Calculated properties

W (Pm-3n), Pd migration by the interstitial mechanism; PBEsol on r2SCAN geometries (remark: not checked against measurements); solution energy at the highest saddle (against bulk Pd) 7.69 eV
hexagonal zirconium diboride (P6/mmm, no. 191), diffusion of interstitial titanium; DFT (r2SCAN) (remark: not checked against measurements; may not be converged with the cell's size; a lower path may be missing); solution energy at the highest saddle (against bulk Ti) 11.87 eV
hexagonal titanium diboride (P6/mmm, no. 191), diffusion of interstitial vanadium; optB86b-vdW on r2SCAN geometries (remark: not checked against measurements; may not be converged with the cell's size); solution energy at the highest saddle (against bulk V) 10.40 eV
hexagonal zirconium (P6_3/mmc, no. 194), diffusion of interstitial manganese; PBEsol on r2SCAN geometries (remark: not checked against measurements); solution energy at the highest saddle (against bulk Mn) 1.49 eV